Calculated properties

crystal	symmetry	case	functional	remark	result
an adlayer of CN on Al/Sc-terminated Al3Sc(111)	-	1.16 nm² cell	rev-vdW-DF2	the surface itself rearranges	φ (coverage 0.9 nm⁻²) 4.34 eV; average Bader charge per adsorbate at a coverage of 0.9 nm⁻² -2.90 e; φ (coverage 5.2 nm⁻²) 4.43 eV; average Bader charge per adsorbate at a coverage of 5.2 nm⁻² -2.10 e
Rh (rhodium)	Fm-3m, No. 225	freestanding 1.33 nm (100) film, 7-layer slab	RPBE on rescaled r2SCAN geometries	this method missed its lab check on elements' work functions	work function Φ 4.87 eV